r2SCAN+rVV10//rev-vdW-DF2 run on CF3CO adsorbed on the Rh(100) surface (remark: the same calculation in rev-vdW-DF2 missed its lab check) finished: formation energy referenced to gas-phase H2O, CH4, HF and H2 = 3.16 eV
HISS run on Al vacancy near the heterointerface of Al0.5Ga0.5N grown pseudomorphically on GaN(0001), 1.6 Å into the Al0.5Ga0.5N from interface 1, the Ga face, (0001), of GaN against Al0.5Ga0.5N, at a site bonded to 4 N, Fermi level at the VBM of GaN, against fcc Al (remark: one site in one model; the defect moves or rebonds away from this site; a hybrid's energy for a metal is a doubtful reference; not checked against measurements) finished: formation energy (q = +4) = 6.16 eV, formation energy (q = +3) = 6.58 eV
RPBE//rev-vdW-DF2 run on Zr(CH3O)(MeCp)(CH3) adsorbed on Al-terminated D023-ZrAl3(110) (remark: the same calculation in rev-vdW-DF2 missed its lab check) finished: formation energy relative to Zr(s), CH4(g), H2O(g) and H2(g) = 6.41 eV
r2SCAN+rVV10//rev-vdW-DF2 run on Ru/Si-terminated CsCl-type RuSi(110) precovered with 14.4 Si per nm², with SiCl adsorbed, lateral cell area: 0.97 nm² (remark: the same calculation in rev-vdW-DF2 missed its lab check on clean surfaces; the surface itself rearranges; an adsorbed state may be short-lived) finished: ΔE_form with SiH4, HCl and H2 gases as the energy reference = -1.15 eV, coverage-induced change in adsorption energy from the clean surface (positive if weaker) = 0.43 eV